Simulation summary

r2SCAN meta-GGA predicts that Mg6SnO8 in Fm-3m has an electron effective mass of 0.36 electron masses.
PET-OMat-S (machine-learned potential) predicts that chromium monocarbide in Cmcm (remark: without LO-TO splitting) has a highest zone-center phonon of 667 cm⁻¹.
GGA-PBEsol predicts that Cd2HgS2Se in Imm2 has a calculated smallest direct gap of 0.214 eV.
vdW-DF2 gives Ta3Hg in Pm-3n a volume of 19.5 Å³ per atom.